Simulation summary

HCl-dosed clean amorphous HfO2, 0.8 HCl/nm², recoil ejection of Cl from the surface, PKA: outermost Cl with 1 Cl–Hf bond to the surface, direction: outward normal, cell: 1.19 nm², temperature: 0 K | r2SCAN molecular dynamics (remark: not checked against measurements; a learned potential made the glass) | estimated residual outward kinetic energy of Cl after escape, for a recoil energy of 6.472 eV 0.41 eV | estimated residual outward kinetic energy of Cl after escape, for a recoil energy of 7.993 eV 1.96 eV
Mo(110), with half a layer of O in threefold hollows (2×1), then modified (added Cl: 7.2 per nm²), recoil ejection of Cl from the surface, kick along the outward normal to the Cl atom, which has 3 Cl-Mo bonds to the surface and is outermost, 1.12 nm² cell at 0 K | r2SCAN molecular dynamics (remark: not checked against measurements; the fragment may still share charge with the slab where its flight was stopped) | estimated residual outward kinetic energy of Cl after escape, for a recoil energy of 3.317 eV 0.11 eV